First-principles data

We ran rev-vdW-DF2//r2SCAN+rVV10 on dichlorobis(cyclopentadienyl)hafnium adsorbed on pristine W(110) (supercell area of 1.13 nm²) (remark: this method missed its lab check on desorption; the adsorbed molecule has a nearly broken bond) and found that its energy of molecular adsorption, with negative values meaning bound is -1.89 eV. When H2O adsorbed on a full inhibitor layer of ethanol (bound by EtOH + OH* → C2H5O* + H2O; 5.9 per nm²) on amorphous HfO2 with 6.7×10¹⁴ OH/cm² (supercell area of 1.19 nm²) is calculated with rev-vdW-DF2//r2SCAN+rVV10 (remark: r2SCAN+rVV10 missed its lab check on layers' densities and losses; one patch of a glass that a learned potential made; the reference surface relaxed to a lower form), the energy of molecular adsorption, with negative values meaning bound is -0.97 eV. We ran optB88-vdW//r2SCAN+rVV10 on tetrakis(dimethylamido)titanium adsorbed on a full inhibitor layer of bis(dimethylamino)dimethylsilane (bound by SiMe2(NMe2)2 + H* → SiC4H12N* + C2H7N; 2.1 per nm²) on amorphous SiO2 with 4.1×10¹⁴ OH/cm² (supercell area of 1.45 nm²) (remark: not checked against measurements; one patch of a glass that a learned potential made; the slab has a lower form) and found that its energy of molecular adsorption, with negative values meaning bound is -0.97 eV. We ran rev-vdW-DF2//r2SCAN+rVV10 on tricarbonyl(trimethylenemethane)ruthenium adsorbed on a full inhibitor layer of benzenethiol (bound by PhSH → C6H5S* + ½ H2; 5.4 per nm²) on pristine Cu(111) (supercell area of 1.48 nm²) (remark: not checked against measurements) and found that its energy of molecular adsorption, with negative values meaning bound is -0.37 eV. When (tert-butylimido)tris(dimethylamido)tantalum adsorbed on a-Si3N4 with an areal density of 4.3 per nm² for NH2 and 4.3 per nm² for NH (supercell area of 1.16 nm²) is calculated with optB88-vdW//r2SCAN+rVV10 (remark: not checked against measurements; crowded by its periodic images; one patch of a glass that a learned potential made; the slab has a lower form), the energy of molecular adsorption, with negative values meaning bound is -1.35 eV. When tetrakis(dimethylamido)hafnium adsorbed on pristine Ru(0001) (supercell area of 1.01 nm²) is calculated with r2SCAN+rVV10 (remark: crowded by its periodic images), the energy of molecular adsorption, with negative values meaning bound is -4.00 eV. When 1-hexyne adsorbed on amorphous Al2O3 with 7.2×10¹⁴ OH/cm² (supercell area of 1.11 nm²) is calculated with ωB97M-V//r2SCAN+rVV10 (remark: not checked against measurements; includes a surface proton's move; one patch of a glass that a learned potential made; the slab has a lower form), the energy of molecular adsorption, with negative values meaning bound is -0.93 eV. When tetrakis(dimethylamido)molybdenum adsorbed on a full inhibitor layer of acetylacetone (enol) (bound by Hacac → C5H7O2* + ½ H2; 3.3 per nm²) on pristine Mo(110) (supercell area of 1.54 nm²) is calculated with optB88-vdW//r2SCAN+rVV10 (remark: not checked against measurements), the energy of molecular adsorption, with negative values meaning bound is -0.89 eV. We ran rev-vdW-DF2//r2SCAN+rVV10 on tetrakis(dimethylamido)molybdenum adsorbed on a full inhibitor layer of acetic acid (bound by AcOH → C2H3O2* + ½ H2; 5.6 per nm²), less one molecule per cell, on clean (100) surface of TiN (supercell area of 1.78 nm²) (remark: not checked against measurements; its electronic state is in doubt) and found that its energy of molecular adsorption, with negative values meaning bound is -0.91 eV. When tetraisopropoxohafnium adsorbed on amorphous TiO2 with 4.1×10¹⁴ OH/cm² (supercell area of 1.46 nm²) is calculated with ωB97M-V//r2SCAN+rVV10 (remark: not checked against measurements; one patch of a glass that a learned potential made), the energy of molecular adsorption, with negative values meaning bound is -3.09 eV.